Computed values

According to HSE06 on r2SCAN geometries, an O atom (bonded to 1 In and 2 Ga at 1.81 to 2.14 Å) in low-density amorphous InGaZnO4 (4.75 g/cm³) (defect-free, melt-quenched sample 3) (remark: such values missed their lab check; a learned potential made the glass) has an electric quadrupole coupling constant C_Q of the O-17 nucleus of 5.51 MHz.